MS1 predicts that GaRe (P213) has a DOS within ~0.2 eV of EF of 0.787 states/eV per atom.